{"compound": "BiInSn6Te8", "space_group": "Fm-3m", "method": "r²SCAN", "K_0 [GPa]": 42}
{"compound": "TmAgSe2", "space_group": "Pnma", "method": "r²SCAN", "K_0 [GPa]": 56}
{"compound": "Ga4AlN5", "space_group": "I-4m2", "method": "r²SCAN+rVV10", "K_0 [GPa]": 203}
{"compound": "CuCdScS3", "space_group": "R3m", "method": "r²SCAN", "K_0 [GPa]": 75}
{"compound": "La4Zn3Sb8", "space_group": "I-42m", "method": "r²SCAN+rVV10", "K_0 [GPa]": 61}
{"compound": "Ba8Bi5Mg3O24", "space_group": "Pm-3m", "method": "r²SCAN", "K_0 [GPa]": 117}
{"compound": "Y4BiS2", "space_group": "Cmcm", "method": "r²SCAN+rVV10", "K_0 [GPa]": 81}
{"compound": "Sc2SiSe", "space_group": "Cmcm", "method": "r²SCAN", "K_0 [GPa]": 93}
{"compound": "Ca2Y7Pd6", "space_group": "R3", "method": "r²SCAN", "K_0 [GPa]": 65}
{"compound": "LiB32P32", "space_group": "P-43m", "method": "r²SCAN+rVV10", "K_0 [GPa]": 170}
{"compound": "HgBeTe2", "space_group": "Pna21", "method": "r²SCAN+rVV10", "K_0 [GPa]": 51}
{"compound": "Ru2TlP2", "space_group": "I4/mmm", "method": "r²SCAN", "K_0 [GPa]": 61}
{"compound": "Sc4GeTe3", "space_group": "Cmmm", "method": "r²SCAN", "K_0 [GPa]": 69}
{"compound": "NaHf4N5", "space_group": "R-3m", "method": "r²SCAN", "K_0 [GPa]": 180}
{"compound": "sodium orthotantalate", "space_group": "C2/m", "method": "r²SCAN", "K_0 [GPa]": 76}
{"compound": "MoSiO2(PO4)", "space_group": "P21/c", "method": "r²SCAN+U+rVV10", "K_0 [GPa]": 103}
{"compound": "Ba3PtAu2Al9", "space_group": "P4/nmm", "method": "r²SCAN", "K_0 [GPa]": 69}
{"compound": "Pd4Ag3Hg", "space_group": "Amm2", "method": "r²SCAN", "K_0 [GPa]": 137}
{"compound": "Rb2CaCdF6", "space_group": "P4/mcc", "method": "r²SCAN", "K_0 [GPa]": 56}
{"compound": "CsSc10Hf4Te24", "space_group": "C2/m", "method": "PBEsol", "K_0 [GPa]": 22}
{"compound": "Ca3Hf5C5O3", "space_group": "P4/mmm", "method": "PBEsol", "K_0 [GPa]": 180}
{"compound": "CsPt3Ga4", "space_group": "P4/mmm", "method": "r²SCAN+rVV10", "K_0 [GPa]": 37}
{"compound": "CsHf2Te3", "space_group": "P-6m2", "method": "r²SCAN", "K_0 [GPa]": 41}
{"compound": "Re3Ni2Ir", "space_group": "Pmma", "method": "r²SCAN", "K_0 [GPa]": 343}